Simulation summary

r²SCAN+U run on BeMnO2 in I-42d, temperature: 300, grain: 20 finished: four-phonon scattering fraction for heat-carrying modes at 300 K from the Boltzmann transport equation with r2SCAN+U = 5.9 %, thermal-conductivity-weighted median phonon mean free path Λ50 at 300 K (Boltzmann transport, r2SCAN with Hubbard U) = 100.1 nm
DFT-r2SCAN run on orthorhombic ZnBe₂Te₃ in Imm2, #44 finished: calculated bandgap = 2.31 eV
r²SCAN+rVV10 run on rhombohedral ZnGaAl₂ (0001) surface in R3m, #160 finished: specific surface energy = 0.71 J/m2
DFT-HSE06 run on cubic GaAl₃As₄ in P-43m, #215 finished: net spin moment = 0.00 Bohr magnetons per atom
Boltzmann equation in r²SCAN run on Al2TeO6 in P42/mnm, temperature: 300 finished: lattice thermal conductivity (κxx + κyy + κzz)/3 at 300 K (r2SCAN, BTE) = 32.72 W/(m·K), r2SCAN BTE phonon thermal conductivity κph in the direction of poorest heat conduction at 300 K = 31.06 W/(m·K), ratio of κL in the most conductive direction to that in the least conductive at 300 K (Boltzmann transport, r²SCAN) = 1.16, mean phonon Γ/ω at 300 K (r2SCAN BTE) = 0.61 %, wave-like tunneling fraction of the lattice thermal conductivity at 300 K from the Boltzmann transport equation with r2SCAN = 1.21 %
DFT-r2SCAN run on tetragonal lead(II) titanate finished: mass density = 7.60 g/cm^3, energy relative to the most stable decomposition products = -27 meV per atom, cohesive energy (E_coh) = 5.75 eV per atom; vs experiment: density = 7.82 g/cm³ (macedonite, tetragonal perovskite)
Boltzmann equation in r²SCAN run on hexagonal boron nitride in P6₃mc, #186, temperature: 300, grain: 20 finished: lattice thermal conductivity (κxx + κyy + κzz)/3 at 300 K (r2SCAN, BTE) = 72.56 W/(m·K), r2SCAN BTE phonon thermal conductivity κph in the direction of poorest heat conduction at 300 K = 41.98 W/(m·K), ratio of κL in the most conductive direction to that in the least conductive at 300 K (Boltzmann transport, r²SCAN) = 3.19, mean phonon Γ/ω at 300 K (r2SCAN BTE) = 0.37 %, wave-like tunneling fraction of the lattice thermal conductivity at 300 K from the Boltzmann transport equation with r2SCAN = 0.36 %, r²SCAN κl,avg at T = 300 K and grain size d = 20 nm = 11.0 W/(m·K); vs experiment: BN (cubic, F-43m): thermal conductivity = 6 W/(cm K) (300 K)
DFT-r2SCAN run on tetragonal In₁₆O₁₇ in I-4m2, #119 finished: ΔEf = -1.54 eV per atom
Boltzmann equation in r²SCAN+rVV10 run on Li2W4O8I3Br7 in P-1, temperature: 300 finished: lattice thermal conductivity (κxx + κyy + κzz)/3 at 300 K (r2SCAN, BTE) = 2.21 W/(m·K), mean phonon Γ/ω at 300 K (r2SCAN BTE) = 7.30 %, wave-like tunneling fraction of the lattice thermal conductivity at 300 K from the Boltzmann transport equation with r2SCAN = 17.00 %
r²SCAN+rVV10 run on triclinic Nb₂OTe₄Cl₁₀ in P-1, #2 finished: shear modulus μ = 8 GPa, Young modulus = 22 GPa
HSE06, on the structure from r²SCAN+U, of the electrons alone, at long wavelengths run on tetragonal Mn₂TiO₆ in P4₂/mnm, #136 finished: birefringence δ = 0.256, RI = 2.742
r²SCAN+rVV10, with independent particles run on cubic VW₇ in Im-3m, #229 finished: optical constant k of the film at 248 nm = 3.39, thin-film refractive index (n) at λ = 248 nm = 3.40
r²SCAN+rVV10 run on tetragonal Ga₂BiSb in I-42d, #122 finished: luminous transmittance in daylight (10 nm film) = 32 %, plasmonic FOM (−Re ε/Im ε) at 633 nm = 0.00, reflectance R at λ = 633 nm = 46 %, ΔR between polarizations at 633 nm = 2 points
DFT-PBEsol run on cubic tungsten monocarbide in Fm-3m, #225 finished: shear modulus μ = 178 GPa, Young modulus = 465 GPa; vs experiment: WC (P-6m2): shear modulus = 270 GPa (298 K), Young's modulus = 720 GPa (298 K)
DFT-r2SCAN run on hexagonal tricopper germanide in P6₃/mmc, #194 finished: ΔEf = 0.01 eV per atom
DFT-r2SCAN run on tetragonal Y₂InSi₂ (310) surface in P4/mbm, #127 finished: specific surface energy = 1.04 J/m2
r²SCAN+U run on monoclinic disodium trititanate in P2₁/m, #11 finished: ΔEf = -3.00 eV per atom; vs experiment: formation enthalpy = -3489.5 kJ/mol (298 K)
DFT-r2SCAN run on monoclinic Li₂Ba₃Fe₄As₆ in C2/m, #12 finished: shear modulus μ = 30 GPa, Young modulus = 74 GPa
DFT-r2SCAN run on cubic Ho₄NiGa₁₂ in Im-3m, #229 finished: ΔEf = -0.60 eV per atom
DFT-r2SCAN run on triclinic Tl₂MgNiAl₁₀F₃₆ in P-1, #2 finished: mean atomic volume = 12.2 A^3/atom
DFT-r2SCAN run on Cd2ZnI6 in P-31m finished: shear modulus μ = 6 GPa, Young modulus = 16 GPa
DFT-r2SCAN run on monoclinic Mg₂Mn₃O₈ in C2/m, #12 finished: ΔEf = -2.35 eV per atom
r²SCAN+rVV10 run on orthorhombic ReAsSe (100) surface in Pmn2₁, #31 finished: specific surface energy = 1.25 J/m2
r²SCAN+rVV10 run on orthorhombic Cs₂GeCl₄ in Cmcm, #63 finished: mass density = 3.36 g/cm^3, energy relative to the most stable decomposition products = 15 meV per atom, cohesive energy (E_coh) = 3.35 eV per atom